Calculated properties

harmonic transition-state theory on optB88-vdW//rev-vdW-DF2 predicts that the reaction (CH3)2NNH2* → CH3N(CH2)NH2* + H* on Mo(110) precovered with 2.7 CH2CHCH2 per nm² (1.12 nm² cell) (remark: the same calculation in rev-vdW-DF2 missed its lab check on clean surfaces' barriers; may be too fast, as any rise to the separated fragments isn't counted) has a log₁₀ of the forward rate constant k_f (s⁻¹) at 200 °C of 7.9, a log₁₀ of the forward rate constant k_f (s⁻¹) at 300 °C of 8.6 and a log₁₀ of the forward rate constant k_f (s⁻¹) at 400 °C of 9.1. harmonic transition-state theory on RPBE//rev-vdW-DF2 predicts that the reaction of adsorbed AlF with adsorbed H to give adsorbed Al and adsorbed HF on the Al/Ru-terminated (110) surface of RuAl has a log10 of the forward rate constant in site⁻¹ s⁻¹ at 200 °C and unit coverages of -11.3, a log10 of the forward rate constant in site⁻¹ s⁻¹ at 300 °C and unit coverages of -7.0, a log10 of the forward rate constant in site⁻¹ s⁻¹ at 400 °C and unit coverages of -4.0 and a log10(k_rev/s⁻¹) at 300 °C, per site at unit coverages of 12.9. harmonic transition-state theory on optB88-vdW//rev-vdW-DF2 gives dissociation of adsorbed SiH3N(CH3)2 into SiH2N(CH3)2* and H* on Si-terminated CoSi2(111) bearing 6.3 CH2CHCH2 per nm² (supercell area of 1.12 nm²) (remark: the same calculation in rev-vdW-DF2 missed its lab check on clean surfaces' barriers; the surface itself rearranges; the search may have missed a lower arrangement of the layer; no saddle, and the path may rise further; may be too fast, as any rise to the separated fragments isn't counted) a log₁₀ of the forward rate constant k_f (s⁻¹) at 200 °C of -8.6, a log₁₀ of the forward rate constant k_f (s⁻¹) at 300 °C of -5.2, a log₁₀ of the forward rate constant k_f (s⁻¹) at 400 °C of -2.9 and a base-10 logarithm of the reaction probability per incident gas molecule at 300 °C, if not blocked by the layer of -16.9. harmonic transition-state theory on RPBE//rev-vdW-DF2 predicts that the TiSi2(111) surface reaction Si3H8* → SiH3SiH2SiH2* + H* (C54 structure, Si-terminated slab, 5.9 at./nm² of preadsorbed I) (supercell area of 1.36 nm²) (remark: it may split as it lands; the layer has a lower arrangement that the search missed; the layer rearranges into a higher form than its reference, and a lower one may exist; the reactant is unbound in this method, so this means little) has a log₁₀ of the forward rate constant k_f (s⁻¹) at 200 °C of 0.0, a log₁₀ of the forward rate constant k_f (s⁻¹) at 300 °C of 2.0 and a log₁₀ of the forward rate constant k_f (s⁻¹) at 400 °C of 3.3. harmonic transition-state theory on rev-vdW-DF2 predicts that the elementary step CH3C(CH3)NCCH3* → CH3C(CH2)NCCH3* + H* on the Al/Cu-terminated θ-CuAl2(101) surface (remark: this method missed its lab check on barriers) has a log₁₀ of the forward rate constant k_f (s⁻¹) at 200 °C of 5.0, a log₁₀ of the forward rate constant k_f (s⁻¹) at 300 °C of 6.3, a log₁₀ of the forward rate constant k_f (s⁻¹) at 400 °C of 7.3 and a log10(k_rev/s⁻¹) at 300 °C, per site at unit coverages of 6.7. harmonic transition-state theory on RPBE//rev-vdW-DF2 predicts that Ir(CH2CHCH2)3(ads) → Ir(CH2CHCH2)2(CH2CCH2)(ads) + H(ads) on Ir(211) at a NH precoverage of 7.7 nm⁻² (supercell area of 1.82 nm²) (remark: may be too fast, as any rise to the separated fragments isn't counted; the reactant is unbound in this method, so this means little) has a log₁₀ of the forward rate constant k_f (s⁻¹) at 200 °C of 5.2, a log₁₀ of the forward rate constant k_f (s⁻¹) at 300 °C of 6.5 and a log₁₀ of the forward rate constant k_f (s⁻¹) at 400 °C of 7.4. harmonic transition-state theory on RPBE//rev-vdW-DF2 gives the elementary step HCO* + * → CH* + O* on NiAl(100) with Al termination a log₁₀ of the forward rate constant k_f (s⁻¹) at 200 °C of 8.9, a log₁₀ of the forward rate constant k_f (s⁻¹) at 300 °C of 9.7, a log₁₀ of the forward rate constant k_f (s⁻¹) at 400 °C of 10.2 and a log10(k_rev/s⁻¹) at 300 °C, per site at unit coverages of -0.9. harmonic transition-state theory on optB88-vdW//rev-vdW-DF2 gives adsorbed Ta(CH3)3Cl splitting into adsorbed Ta(CH3)2Cl and adsorbed CH3 on the Al-terminated (110) facet of Al3Ta, precovered with 2.9 C2H5 nm⁻² (supercell area of 1.4 nm²) (remark: the same calculation in rev-vdW-DF2 missed its lab check on clean surfaces' barriers; the saddle has no imaginary mode on a rigid slab) a log₁₀ of the forward rate constant k_f (s⁻¹) at 200 °C of 4.2, a log₁₀ of the forward rate constant k_f (s⁻¹) at 300 °C of 5.9, a log₁₀ of the forward rate constant k_f (s⁻¹) at 400 °C of 7.1 and a log10(k_rev/s⁻¹) at 300 °C, per site at unit coverages of 5.0. harmonic transition-state theory on rev-vdW-DF2 gives the reaction Mo((CH3)3CN)(N(CH3)2)2* → Mo((CH3)3CN)(N(CH3)2)* + N(CH3)2* on Mo/N-terminated β-Mo2N(001) (remark: this method missed its lab check on barriers; the program warned about an electronic state; only an estimate, as no saddle converged) a log₁₀ of the forward rate constant k_f (s⁻¹) at 200 °C of 8.5, a log₁₀ of the forward rate constant k_f (s⁻¹) at 300 °C of 9.3, a log₁₀ of the forward rate constant k_f (s⁻¹) at 400 °C of 9.9 and a log10(k_rev/s⁻¹) at 300 °C, per site at unit coverages of 7.6. harmonic transition-state theory on rev-vdW-DF2 predicts that AlH(CH3)2I* + Cu* → Al(CH3)2I* + CuH* on η2-CuAl(001) (axes b < c < a) with mixed Al/Cu termination (remark: this method missed its lab check on barriers; the saddle is only one stage's, and another may be higher; the barrier may be too low, as DFT didn't follow the whole path; DFT didn't follow the whole path) has a log10 of the forward rate constant in site⁻¹ s⁻¹ at 200 °C and unit coverages of 10.0, a log10 of the forward rate constant in site⁻¹ s⁻¹ at 300 °C and unit coverages of 10.3, a log10 of the forward rate constant in site⁻¹ s⁻¹ at 400 °C and unit coverages of 10.5 and a log10(k_rev/s⁻¹) at 300 °C, per site at unit coverages of 6.4. harmonic transition-state theory on optB88-vdW//rev-vdW-DF2 gives the reaction N2H4* → NH2NH* + H* on Rh(111) precovered with 9.9 CO per nm² (1.01 nm² cell) (remark: the same calculation in rev-vdW-DF2 missed its lab check on clean surfaces' barriers) a log₁₀ of the forward rate constant k_f (s⁻¹) at 200 °C of -0.1, a log₁₀ of the forward rate constant k_f (s⁻¹) at 300 °C of 2.3, a log₁₀ of the forward rate constant k_f (s⁻¹) at 400 °C of 4.0 and a log10(k_rev/s⁻¹) at 300 °C, per site at unit coverages of 3.5. harmonic transition-state theory on RPBE//rev-vdW-DF2 predicts that the reaction SiH3N(CH3)2* → N(CH3)2* + SiH3* on Si-terminated tetragonal MoSi2(112) precovered with 6.5 Br per nm² (supercell area of 1.24 nm²) (remark: the surface itself rearranges; the layer rearranges into a higher form than its reference, and a lower one may exist; the layer has a lower arrangement that the search missed; the barrier may be too high, as the path starts above the reactants' lowest state; may be too fast, as any rise to the separated fragments isn't counted; the reactant is unbound in this method, so this means little) has a log₁₀ of the forward rate constant k_f (s⁻¹) at 200 °C of -8.4, a log₁₀ of the forward rate constant k_f (s⁻¹) at 300 °C of -4.7 and a log₁₀ of the forward rate constant k_f (s⁻¹) at 400 °C of -2.1.